Computed values

AgGaInLiS$_4$ [C2, No. 5] by PBEsol → volume 22.0 Å³/atom
(010)-oriented GeNi$_3$Pd$_2$Si$_3$ surface [Amm2, No. 38], 21.5 Å thick layer by r²SCAN → density of states within about 0.2 eV of the Fermi level 0.417 states/eV per atom
InNb$_3$ [Pm$\bar{3}$n, No. 223], substitutional Fe on the Nb site (Fe$_\text{Nb}$), sublattice concentration 1/24 by r²SCAN → lattice constant a 5.293 Å, mean distance from the doped site to its 14 nearest neighbours 3.068 Å, change in volume per atom -0.765 %
Cu$_4$Hf$_2$Ni$_3$ [C2/m, No. 12], substitutional Sc on the Hf site (Sc$_\text{Hf}$), sublattice concentration 1/8 by r2SCAN+rVV10 (remark: doubtful: it includes the strain energy of another functional's geometry) → substitution energy 0.01 eV
Br$_6$ReTl$_2$ [C2/m, No. 12], 2D slab, 1L by HSE06 (remark: not the ground state; doubtful: it includes the strain energy of another functional's geometry) → energy of formation -0.75 eV/atom
(010)-oriented As$_3$B$_2$In$_2$P surface [Cm, No. 8], 5.6 Å thick layer by HSE06 → calculated smallest direct gap 0.673 eV
ordered Ru$_2$Si$_{2.25}$Ge$_{0.75}$ [C2, No. 5] by r²SCAN → volume 14.2 Å³/atom
Ni$_5$SiZr [P4/mmm, No. 123] by HISS → density of states within about 0.4 eV of the Fermi level 0.219 states/eV per atom